Simulation summary

Task: estimate the PBEsol ΔSCF on r2SCAN+rVV10 geometries result for a Cl atom (bonded to Si, and to Al of the surface) of intact adsorbed SiMe3Cl on bare amorphous Al2O3 (coverage 0.90 per nm²) (remark: its lab check passed, but had no case like this; one small patch, and a learned potential made the glass; at best metastable, as a reacted form is lower).
Answer: Cl 2p3/2 BE (vs. E_vac of the adsorbate-free surface, one-point calibration to experiment) 206.27 eV

Task: estimate the DD-r2SCAN result for In-site Co in bixbyite In2O3 (6-fold O-coordinated In site, mean distance 2.18 Å, total magnetic moment 4 μB for q = 0 and 3 μB for q = -1) (remark: the carrier changes its orbital on the way; a real capture probably passes through an excited state; the host also self-traps holes; from an extrapolated curve; such barriers missed their lab check, and real ones can be far lower).
Answer: hole capture barrier E_b (classical, CCD, initial charge state q = -1) 0.58 eV

Task: estimate the result of a mean-field microkinetic model on RPBE//rev-vdW-DF2 (worse than guessing on published processes) for the thermal W ALD recipe on W(110) with WOCl4 dosed first and AlH3(N(CH3)3) second (doses: 10 Pa for 2 s then 100 Pa for 10 s, with 5 s purges) (remark: this model missed its lab check; some by-products' volatility is assumed; saturation is unsure, as dense layers rebuild the surface; the cycles deposit an excess of the co-reactant's metal, with solid Al2O3 favoured; the co-reactant alone keeps depositing its own metal; not yet steady).
Answer: net per-cycle W growth at 400 °C 0.00 atoms/nm²

Task: estimate the PBEsol ΔSCF on r2SCAN+rVV10 geometries result for a surface O atom (bonded to H and 2 La, and to Si of the adsorbate; donating an H bond to Cl; 0.3 Å above the adsorbate-free surface's top heavy atom; one of 2 alike) beside reacted SiH2Cl2 (split into SiH2 (on O) and 2 × Cl (on La)) on (0001) face of hexagonal-phase La2O3 after hydroxylation, with OH at an areal density of 10.0 nm⁻² (surface concentration Γ = 0.83 nm⁻²) (remark: its lab check passed, but had no case like this; one of several forms of this termination; the surface is metastable, as it has a lower form; other products may be lower; a little less sure, as it converged slowly).
Answer: O 1s BE (vs. E_vac of the adsorbate-free surface, one-point calibration to experiment) 536.46 eV

Task: estimate the r2SCAN ΔSCF result for an O vacancy defect neighboring Si-site P in tetragonal HfO4Si (I4_1/amd) (charge -1, atom: P with 2 O at 1.65 Å and 1 Si at 2.36 Å, part of the defect) (remark: such values missed their lab check, which had only other elements).
Answer: P 2p core-level binding energy shift relative to substitutional P on the Si site in charge state +1 -4.54 eV, P 2p BE shift due to initial-state effects, relative to the P-on-Si defect at q = +1 -3.62 eV and core-hole screening contribution to the P 2p binding-energy shift with respect to substitutional P_Si with charge +1 -0.92 eV

Task: estimate the PBEsol on HSE06 geometries result for O-site Cl neighboring Zr-site Ca in monoclinic O2Zr (P2_1/c) (charge -2, spin 1/2, on the O site with 3 Zr at a mean 2.09 Å, about C1 symmetry, nucleus: Cl with 2 Zr at 2.44 to 2.47 Å, 3 O at 2.62 to 2.78 Å and 1 Ca at 2.66 Å, part of the defect, 2.47 Å from the atom with the most spin).
Answer: C_Q(³⁵Cl) -13.2 MHz and ∫(ρ↑ − ρ↓) dV over the atom's Voronoi cell 0.012 electrons

Task: estimate the r2SCAN with a full core hole result for an O atom (neighbours Ga at 1.95 Å (which has 5 O), Ga at 2.01 Å (5 O), In at 2.18 Å (6 O), In at 2.42 Å (5 O)) in amorphous In-Ga-Zn oxide (In:Ga:Zn = 2:2:1) (defect-free, quenched sample 5, 1 eV broadening, energy scale calibrated to ZnO's measured peak) (remark: not checked against measurements; a learned potential made the glass).
Answer: X-ray absorption cross-section σ at O K-edge peak 1 of 2 1.10 Mb and O K-edge XAS peak cross-section (peak 2 of 2) 1.16 Mb

Q: What does DFT (PBEsol) give for Sc-doped polar orthorhombic HfO2 (Pca2₁) with Sc on 6.25% of cation sites and charge-compensating vacancies on 1.56% of O sites ((001) epitaxial film, biaxial strain of +1%, alloy modelled by one Hf30Sc2O63 SQS, spatially uniform switching via a tetragonal structure) (remark: the same calculation in r2SCAN+rVV10 missed its lab check; the tetragonal structure is distorted; real films switch at far lower fields)?
A: The forward-switching intrinsic E_c, from the steepest gradient of the energy–polarization path is 13.9 MV/cm and the theoretical intrinsic coercivity from the steepest slope of the polarization-reversal path, backward is 14.3 MV/cm.

Q: What does PBEsol on r2SCAN+rVV10 geometries give for a shorted metal-ferroelectric-metal structure of Pca2_1 ZrO2(001) with Ru(0001) as top and bottom electrodes (8 cation planes thick, hcp Ru strained to fit the film, abrupt single-domain model, polarization counted from cubic fluorite, polarized from bottom to top, with one O moved from the film's outermost layer into the electrode at the top interface, one per 80 Å², neutral cell) (remark: the same calculation in r2SCAN+rVV10 missed its lab check; the electrode is strained by up to 5.5%; includes a slide or shear of the stack)?
A: The ΔE for O transfer (film → electrode) is 3.99 eV.

Q: What does r2SCAN+rVV10 give for a surface Pt atom (bonded to 9 Pt, and to C of the adsorbate; 0.1 Å above the adsorbate-free surface's top heavy atom) beside intact adsorbed hexafluoroacetylacetone (enol) on uncovered (111) face of platinum (surface concentration Γ = 0.94 nm⁻²)?
A: The shortest Pt–Pt bond is 2.75 angstrom, the Pt-Pt bond length (max) is 2.89 angstrom and the Pt–C(ads) bond length is 2.11 angstrom.

Q: What does PW6B95-D3(BJ)//ωB97X-D3(BJ) give for the bimolecular oxidative-addition reaction between Co(CH2CHCH2)(CO)2(g) and CH3CH2I(g) producing Co(CH2CHCH2)(C2H5)I(CO)2(g) (remark: the same calculation in ωB97M-V missed its lab check on activation energies; backside and radical paths weren't searched)?
A: The H(TS) − H(separated reactants) at 298 K on the singlet (S = 0) surface is 111.8 kJ mol⁻¹.

Q: What does hybrid DFT (HSE06) give for In on Al's site near the interface of Al2O3 on As-terminated In0.5Ga0.5As(001) (5.1 Å from the upper As-terminated (001) face of In0.5Ga0.5As, interface 1, into amorphous Al2O3, 5 O bonded) (remark: one site in one model; one charge is only metastable; the glass itself may hold the carrier; includes a wider rearrangement of the stack; not converged with the cell's size; this method missed its lab check)?
A: The 0/-1 trap level above the In0.5Ga0.5As valence band edge is 1.21 eV, the depth of the (0/-1) level below the In0.5Ga0.5As conduction band minimum is -0.69 eV, the trap energy E_T − E_V for the 0/-1 transition, with respect to the a-Al2O3 valence band is 5.08 eV, the depth of the (0/-1) defect level below the conduction band edge of amorphous Al2O3 is 0.36 eV, the 0/-2 trap level above the In0.5Ga0.5As valence band edge is 0.78 eV and the depth of the (0/-2) level below the In0.5Ga0.5As conduction band minimum is -0.26 eV.